compound  space group  method  remark  result
CdRbCsGe  Amm2, #38  r²SCAN  -  minimum Cd–Ge interatomic distance 2.60 Å; nearest-neighbour spacing d(Rb–Rb) 3.84 Å; nearest-neighbour spacing d(Cs–Cs) 3.85 Å
Cu4MgLa2Si3  P-4m2, #115  r²SCAN  -  real part ε1 of the complex permittivity for 633 nm light 2.4; optical dielectric constant (imaginary part, 633 nm) 14
AgCoTe4  C2/m  HSE  -  theoretical band gap 0.00 eV
GaCuIrBa  R3m, #160  r²SCAN  -  volume-normalized absorption cross section of a small nanosphere in water (400–700 nm) 20 μm²/μm³; volume-normalized absorption cross section of a small nanosphere in water (700–1350 nm) 5.9 μm²/μm³
Ga2Pt3S2  R-3m, #166  r²SCAN  -  mean atomic volume 17.3 Å3/atom
PbBiVO5  P-1  r²SCAN  -  elastic constant C45 15.3 GPa; elastic constant C46 3.0 GPa; elastic constant C56 5.2 GPa
LaCa5  P-62m, #189  r²SCAN  -  number of interstitial electrons per formula unit 0.15
GaCr3  Fm-3m, #225  r²SCAN  -  CIELAB lightness 73; a* coordinate in CIELAB color space 2; CIELAB b* (+ yellow, − blue) -6; C* (CIELAB color) 6
MnCu2O5  C2/m, #12  r2SCAN+U  -  enthalpy of formation -0.90 eV per atom
Ba4CuIr2O9  P1  r²SCAN  -  m*h (12° off [111]) 8.5 mₑ; effective mass of holes at 26° to the bc-plane normal 13 mₑ; m*h (19° off [1−11]) 16 mₑ
Zn5MgBa6  Cmmm, #65  r²SCAN  -  Ba 5d projected DOS at the Fermi level (states/eV per Ba atom) 0.95; Zn 3d projected DOS at the Fermi level (states/eV per Zn atom) 0.005
GdCuO2  P63/mmc  r²SCAN  -  per-atom electron population of the occupied Gd(5d) states 1.2; occupied Gd 5d band centre relative to the VBM -3.60 eV; per-atom electron population of the occupied Gd(4f) states 7.1; occupied Gd 4f band centre relative to the VBM -3.29 eV; per-atom electron population of the occupied Cu(3d) states 9.6; occupied Cu 3d band centre relative to the VBM -0.98 eV
RhAgSr2O5  Cmcm, #63  HSE  -  maximum absolute site-projected moment within Rh spheres 0.64 μB; maximum absolute site-projected moment within O spheres 0.23 μB; maximum absolute site-projected moment within Ag spheres 0.17 μB
In5PtCa  P4/mmm, #123  r²SCAN  -  Drude plasma frequency 5.59 eV; rms band velocity at the Fermi level 9.52 ×10⁵ m/s; resistivity–mean free path product (ρλ) 15.8 ×10⁻¹⁶ Ω m²; minimum plasma energy ħω_p 5.17 eV; largest principal plasma frequency 5.78 eV; best-axis ρλ 14.9 ×10⁻¹⁶ Ω m²
Pu2SiO5  C2/c, #15  r2SCAN+U  -  minimum Si–O interatomic distance 1.62 Å; minimum Pu–O interatomic distance 2.31 Å
MnSiS4  C2/m, #12  r2SCAN+rVV10  -  Pugh's ductility index (B/G) 1.44; vl 5.05 km s⁻¹; transverse acoustic velocity 3.03 km s⁻¹; Debye sound velocity vD 3.35 km s⁻¹; θD 378 K; amorphous limit of the lattice thermal conductivity 0.89 W m-1 K-1
TmAgTe2  P-3m1  r2SCAN+rVV10  4f levels left out  pressure derivative of the band gap -74.1 meV/GPa; theoretical hydrostatic deformation potential of the gap (dE_g/dlnV) 4.21 eV; theoretical change in the smallest direct energy gap per unit volumetric strain 3.91 eV; B 56.8 GPa
Pt2Fe3  Fdd2, #43  r²SCAN  -  absolute value of the spin moment μS at the Fe site (SOC included) 3.18 μB; absolute value of the spin moment μS at the Pt site (SOC included) 0.43 μB; total spin moment M_spin with spin–orbit coupling (SOC) 10.06 μB per formula unit
RhCa4  I41/amd, #141  r²SCAN  -  Drude plasma frequency 2.76 eV; rms band velocity at the Fermi level 4.41 ×10⁵ m/s; resistivity–mean free path product (ρλ) 29.5 ×10⁻¹⁶ Ω m²; minimum plasma energy ħω_p 2.61 eV; largest principal plasma frequency 3.04 eV; best-axis ρλ 24.1 ×10⁻¹⁶ Ω m²
Na2HfSnSe4  P2/m  r2SCAN+rVV10  -  CIELAB lightness 67; a* coordinate in CIELAB color space -2; CIELAB b* (+ yellow, − blue) 15; C* (CIELAB color) 15
YFeRuGe2  I-4m2  r²SCAN  -  magnitude of the Ru quadrupole coupling constant 4.22 MHz; highest nuclear quadrupole resonance frequency of ruthenium 1.22 MHz; Vzz(Ge) 5.79 ×10²¹ V/m²; Ge-site field-gradient asymmetry parameter 0.16; magnitude of the Ge quadrupole coupling constant 27.5 MHz; highest nuclear quadrupole resonance frequency of germanium 4.57 MHz
Ni2Mg2H5  P4/mmm, #123  r²SCAN  -  enthalpy of formation -0.21 eV per atom
BaBi2Se4  Cmcm  r2SCAN+rVV10  -  K0 52 GPa
Ca3Ni2Ge4  C2/m  r²SCAN  -  average Bader volume of Ca 14.3 Å3; average Bader volume of Ni 20.1 Å3; average Bader volume of Ge 26.0 Å3
RaNpP2O8  C2/c, #15  r2SCAN+U  -  theoretical minimum direct band gap 2.39 eV; theoretical Eg (with SOC) 2.27 eV
MnAg4Ge2S7  Cc, #9  r²SCAN  -  hole band mass in a direction inclined at 4° to [001] 1.8 mₑ; hole effective mass along the b axis 2.5 mₑ; effective mass of holes at 4° to the bc-plane normal 6.2 mₑ
XeTe4O4F20  P-1, #2  r2SCAN+rVV10  -  mean atoms-in-molecules (AIM) charge on Xe 2.01 e; mean atoms-in-molecules (AIM) charge on Te 3.78 e; mean atoms-in-molecules (AIM) charge on O -1.02 e; mean atoms-in-molecules (AIM) charge on F -0.65 e
YRhAl5  P4/mmm  r²SCAN  -  minimum Rh–Al interatomic distance 2.52 Å; nearest-neighbour spacing d(Al–Al) 2.68 Å; minimum Y–Al interatomic distance 3.00 Å
ScMgIn2  P4/mmm  r²SCAN  -  elastic constant C11 119 GPa; elastic constant C12 29.0 GPa; elastic constant C13 40.6 GPa; elastic constant C33 123 GPa; elastic constant C44 47.7 GPa; elastic constant C66 53.3 GPa
BiYS  P4/nmm, #129  r2SCAN+rVV10  -  imaginary part of the dielectric constant due to interband transitions at 0.5 eV 9.1; imaginary part of the dielectric constant due to interband transitions at 0.75 eV 2.2; imaginary part of the dielectric constant due to interband transitions at 1 eV 1.0; imaginary part of the dielectric constant due to interband transitions at 1.25 eV 0.52; imaginary part of the dielectric constant due to interband transitions at 1.5 eV 0.37; imaginary part of the dielectric constant due to interband transitions at 2 eV 0.63
C30H22Co2N4O10  P-1, #2  r2SCAN+rVV10  -  average Bader volume of N 12.6 Å3; average Bader volume of H 4.6 Å3; average Bader volume of Co 10.5 Å3; average Bader volume of C 9.1 Å3; average Bader volume of O 16.1 Å3
Tc2Br8F  P-1  r2SCAN+rVV10  -  enthalpy of formation -0.67 eV per atom